First-principles data

When a neutral Se interstitial (Seᵢ) in trigonal PtSSe (space group P3m1, trigonal) (36-atom cell, from the pure elements) is calculated with r2SCAN+D3(BJ), the defect formation energy is 1.5 eV.
We ran GW (G0W0@r2SCAN) on Sn incorporated on the Bi sublattice (SnBi) in orthorhombic BiSF (space group Pnma, orthorhombic) (1 in 8) and found that its computed maximum gap around the Fermi energy is 0.907 eV and its computed electronic gap between occupied and empty levels is 0.678 eV.
When neutral H in an interstitial position (Hᵢ) in tetragonal YSc₂InN (space group P4/mmm, tetragonal) (30-atom cell) is calculated with r2SCAN+SOC, the density of states within about 0.4 eV of the Fermi energy is 0.445 states/eV per atom.
When the (112̄0) surface of rhombohedral Ba₂MgAu₆Si (space group R3̄m, rhombohedral) (10.1 Å film) is calculated with DFT-PBEsol (remark: doubtful), the density of states within about 0.2 eV of the Fermi energy is 0.417 states/eV per atom.
We ran SG4 on the (100) surface of Au2Cu2Sn (space group P4/mbm) (13.8 Å film) and found that its density of states within about 0.2 eV of the Fermi energy is 0.334 states/eV per atom.
When a neutral Ga vacancy defect (VGa) (next to 4 P) in orthorhombic Ga₄NP₂Sb (space group Pmm2, orthorhombic) (32-atom cell, from the pure elements) is calculated with DFT-HSE06 (remark: doubtful: it includes the strain energy of another functional's geometry), the defect formation energy is 3.4 eV.
We ran r2SCAN+D3(BJ) on As incorporated on the Te sublattice (AsTe) (site 4 of 4) in monoclinic WMo₃S₄Te₄ (space group Cm, monoclinic) (1 in 16) and found that its lattice parameter along the a axis is 27.13 Å, its length of lattice vector b is 3.352 Å, its lattice parameter c is 5.786 Å, its mean dopant–neighbour distance over the 3 closest atoms is 2.544 Å and its change in average atomic volume is -1.278 %.
When the (100) surface of tetragonal PuPd₂Si₂ (space group I4/mmm, tetragonal) (6.1 Å film) is calculated with DFT-PBEsol (remark: not the ground state), the magnetization M is 1.1 Bohr magnetons per atom.
In the lab, Se (gray, helical chains, P3121) shows a band gap of 1.84 eV. We ran HSE06+D3(BJ) on orthorhombic Se (space group P2₁2₁2₁, orthorhombic) and found that its computed maximum gap around the Fermi energy is 2.283 eV and its computed electronic gap between occupied and empty levels is 2.283 eV.
We ran DFT-r2SCAN on Cd incorporated on the Mg sublattice (CdMg) (14-fold site) in tetragonal Mg₃Ag₄Al (space group I4/mmm, tetragonal) (1 in 15) and found that its lattice parameter along the a axis is 4.610 Å, its lattice parameter c is 13.13 Å, its mean dopant–neighbour distance over the 14 closest atoms is 3.054 Å and its change in average atomic volume is 0.187 %.
When neutral F in an interstitial position (Fᵢ) in trigonal Mg₂VI₆ (space group P3̄1m, trigonal) (27-atom cell) is calculated with rVV10, the net spin magnetization integrated over the cell is 8 Bohr magnetons and the maximum local spin moment is 2.474 Bohr magnetons.
We ran DFT-HSE06 on the (110) surface of tetragonal BaSr₂Zn (space group P4mm, tetragonal) (11.4 Å film) and found that its computed E_gap is 0.0 eV.
When Au incorporated on the Pt sublattice (AuPt) in 1T-PtSe₂ (space group P3̄m1, trigonal) (1 in 9) is calculated with HSE06+D3(BJ), the density of states within about 0.4 eV of the Fermi energy is 0.220 states/eV per atom.
When the (001) surface of orthorhombic BiInO₃ (space group Pnma, orthorhombic) (8.4 Å film) is calculated with DFT-HSE06, the conduction band minimum below the vacuum level is 2.4 eV.
We ran r2SCAN+D3(BJ) on monoclinic TaMoS₂Se₂ (space group P2/m, monoclinic) and found that its average volume per atom is 20 Å³ per atom.
When the (110) surface of Pd4P (space group I41/a) (3.6 Å film) is calculated with v2-sregTM, the work function φ is 4.8 eV.